r²SCAN gives an O atom (bonded to 1 In, 1 Ga and 1 Zn; 3.85 Å from the defect) at an O vacancy holding two H (charge 0; as two H on metals; the missing O was bonded to 2 In and 1 Zn; nearest metals In at 2.0 Å, In at 2.4 Å, Zn at 3.2 Å, Ga at 3.3 Å and Ga at 3.6 Å) in amorphous InGaZnO4 (remark: not checked against measurements; a learned potential made the glass; with the core hole its sign may differ) an O 1s binding energy shift without final-state effects, relative to the O average in the defect-free film of -0.23 eV and an initial-state ΔBE(O 1s) vs. the same atom without the defect of 0.02 eV.